{"compound": "gas-phase reaction Ni(Me-amd)2 → Ni(Me-amd)(CH3) + CH3NCNCH3", "system": "Me-amd: N,N'-dimethylacetamidinate", "method": "rev-vdW-DF2//PBE0-D3(BJ)", "remark": "the same calculation in ωB97M-V missed its lab check on main-group barriers; the saddle lies below the separated products; a bond opens before this saddle, over an unknown barrier; the products need a change of spin", "activation enthalpy at 298 K (one step) [kJ/mol]": 183.8}
{"compound": "gas-phase reaction MoCp2 + Si(NH2)4 → MoH(NHSi(NH2)3)Cp2", "system": "second reactant: a molecular model of an amino group; surface modeled: silicon nitride", "method": "ωB97M-V//ωB97X-D3(BJ)", "remark": "not checked against measurements", "activation enthalpy at 298 K (from separated reactants, singlet path) [kJ/mol]": 64.5}
{"compound": "gas-phase reaction Si(CH3)3(OC(CF3)(CHC(CF3)(O))) → Si(CH2)(CH3)(OC(CF3)(CHC(CF3)(O))) + CH4", "method": "r²SCAN+rVV10//PBE0-D3(BJ)", "remark": "the same calculation in ωB97M-V missed its lab check on main-group barriers", "activation enthalpy at 298 K (one step) [kJ/mol]": 317.6}
{"compound": "protonolysis reaction WCl₅(g) + HI(g) → WCl₄I(g) + HCl(g)", "method": "CCSD(T)//ωB97X-D3(BJ)", "remark": "the same calculation in ωB97M-V missed its lab check on activation energies; strong spin-orbit coupling is left out; its basis overbinds saddles with such heavy atoms, so the barrier is probably too low", "activation enthalpy at 298 K (from separated reactants, doublet path) [kJ/mol]": 10.0}
{"compound": "the gas-phase reaction Al(C2H5)2(hfac) → AlH(C2H5)(hfac) + C2H4", "system": "hfac: hexafluoroacetylacetonate", "method": "rev-vdW-DF2//PBE0-D3(BJ)", "remark": "the same calculation in ωB97M-V missed its lab check on main-group barriers", "activation enthalpy at 298 K (one step) [kJ/mol]": 189.1}
{"compound": "gas-phase reaction InH2(nPr) → InH3 + propene", "method": "CCSD(T)//PBE0-D3(BJ)", "remark": "not checked against measurements", "activation enthalpy at 298 K (one step) [kJ/mol]": 135.8}
{"compound": "gas-phase protolysis Rh(Me-amd)(CO)2 + HCl → RhCl(CO)2 + HMe-amd", "system": "HMe-amd: N,N'-dimethylacetamidine, Me-amd: N,N'-dimethylacetamidinate", "method": "PW6B95-D3(BJ)//ωB97X-D3(BJ)", "remark": "the same calculation in ωB97M-V missed its lab check on activation energies; the saddle lies below the separated products", "activation enthalpy at 298 K (from separated reactants, singlet path) [kJ/mol]": -18.4}
{"compound": "gas-phase reaction InH2(CF3) → InH + CHF3", "method": "ωB97M(2)//PBE0-D3(BJ)", "remark": "not checked against measurements", "activation enthalpy at 298 K (one step) [kJ/mol]": 231.6}
{"compound": "the gas-phase reaction Sc(Me-amd)Cp2 → Sc(CH3)Cp2 + CH3NCNCH3", "system": "Me-amd: N,N'-dimethylacetamidinate", "method": "optB88-vdW//PBE0-D3(BJ)", "remark": "the same calculation in ωB97M-V missed its lab check on main-group barriers; the saddle lies below the separated products; a bond opens before this saddle, over an unknown barrier", "activation enthalpy at 298 K (one step) [kJ/mol]": 216.5}
{"compound": "the gas-phase reaction InMe3 + H2S → InMe2(SH) + CH4", "method": "r²SCAN-D4//PBE0-D3(BJ)", "remark": "not checked against measurements; the barrier from the reactants' complex may be much higher", "activation enthalpy at 298 K (one step, from separated reactants) [kJ/mol]": 14.2}
{"compound": "protolytic cleavage of a ligand from TaF₅ by (CH₃)₃CNH₂ yielding Ta((CH₃)₃CNH)F₄ and HF in the gas phase", "method": "ωB97M-V//ωB97X-D3(BJ)", "remark": "this method missed its lab check on activation energies; the saddle lies below the separated products", "activation enthalpy at 298 K (from separated reactants, singlet path) [kJ/mol]": 36.8}
{"compound": "gas-phase reaction Ti(nPr)Cl3 → TiHCl3 + propene", "method": "PBE0-D3(BJ)", "remark": "not checked against measurements; the saddle lies below the separated products", "activation enthalpy at 298 K (one step) [kJ/mol]": 128.0, "activation entropy at 298 K and 1 bar (one step) [J/(mol K)]": -10}
{"compound": "gas-phase reaction V(OiPr)4 + H2O → V(OH)(OiPr)3 + iPrOH", "method": "ωB97M(2)//PBE0-D3(BJ)", "remark": "not checked against measurements; the saddle lies below the separated products; the barrier from the reactants' complex may be much higher", "activation enthalpy at 298 K (one step, from separated reactants) [kJ/mol]": 15.5}
{"compound": "the gas-phase reaction Al(iPr-amd)(C2H5)2 → AlH(iPr-amd)(C2H5) + C2H4", "system": "iPr-amd: N,N'-diisopropylacetamidinate", "method": "r²SCAN+rVV10//PBE0-D3(BJ)", "remark": "the same calculation in ωB97M-V missed its lab check on main-group barriers", "activation enthalpy at 298 K (one step) [kJ/mol]": 195.9}
{"compound": "gas-phase reaction GaH2Et → GaH3 + C2H4", "method": "ωB97M(2)//PBE0-D3(BJ)", "remark": "the same calculation in ωB97M-V missed its lab check", "activation enthalpy at 298 K (one step) [kJ/mol]": 137.7}
{"compound": "protonolysis reaction MoOCl₄(g) + HI(g) → MoOCl₃I(g) + HCl(g)", "method": "CCSD(T)//ωB97X-D3(BJ)", "remark": "the same calculation in ωB97M-V missed its lab check on activation energies; its basis overbinds saddles with such heavy atoms, so the barrier is probably too low", "activation enthalpy at 298 K (from separated reactants, singlet path) [kJ/mol]": 42.2}